First-principles data

| crystal | symmetry | method | remark | energy of mixing from Cs2KAt3 and Cs2NaAt3 in the P-3m1 structure [meV/atom] |
|---|---|---|---|---|
| Cs4KNaAt6 | C2/m | PBEsol0 | doubtful: it includes the strain energy of another functional's geometry | 1.901 |